{"compound": "SnPd2Dy", "space_group": "Fm-3m", "system": "(110) surface, 7.1 Å slab", "method": "SevenNet-l3i5 (machine-learned potential)", "surface energy per unit area [J/m²]": 0.8}
{"compound": "TaCrC2", "space_group": "P4/mmm", "system": "(110) surface, 6.5 Å slab", "method": "r2SCAN+SOC", "remark": "doubtful: it includes the strain energy of another functional's geometry", "surface energy per unit area [J/m²]": 1.8}
{"compound": "orthorhombic PtSi", "system": "(110) surface, 6.1 Å slab", "method": "PBEsol", "surface energy per unit area [J/m²]": 1.7}
{"compound": "Co6ScGe6", "space_group": "P6/mmm", "system": "(10-11) surface, 3.8 Å slab", "method": "LDA", "remark": "doubtful: it includes the strain energy of another functional's geometry", "surface energy per unit area [J/m²]": 1.8}
{"compound": "Al4NiSc2Si2", "space_group": "I4/mmm", "system": "(101) surface, 7.8 Å slab", "method": "vdW-DF3-opt2", "remark": "doubtful: it includes the strain energy of another functional's geometry", "surface energy per unit area [J/m²]": 1.5}
{"compound": "Ti2Pt3Zn", "space_group": "C2/m", "system": "(100) surface, 4.1 Å film", "method": "WC", "remark": "doubtful: it includes the strain energy of another functional's geometry", "surface energy per unit area [J/m²]": 2.0}
{"compound": "Pt3B2", "space_group": "R-3c", "system": "(10-10) surface, 5.1 Å slab", "method": "HSE06", "remark": "doubtful: it includes the strain energy of another functional's geometry", "surface energy per unit area [J/m²]": 1.4}
{"compound": "Sc2S2Se", "space_group": "Immm", "system": "(100) surface, 7.4 Å slab", "method": "r2SCAN", "surface energy per unit area [J/m²]": 1.0}
{"compound": "Ag3PTe4", "space_group": "Pmn21", "system": "(110) surface, 11.3 Å slab", "method": "HSE06", "surface energy per unit area [J/m²]": 0.1}
{"compound": "CdPt2Ca2", "space_group": "Immm", "system": "(010) surface, 11.6 Å slab", "method": "PET-OMat-S (machine-learned potential)", "surface energy per unit area [J/m²]": 0.9}
{"compound": "AgW7", "space_group": "Cmmm", "system": "(010) surface, 11.1 Å slab", "method": "PBEsol", "surface energy per unit area [J/m²]": 3.1}
{"compound": "ZnRh5W4", "space_group": "P4/mmm", "system": "(110) surface, 7.8 Å slab", "method": "HISS", "remark": "doubtful: it includes the strain energy of another functional's geometry", "surface energy per unit area [J/m²]": 3.2}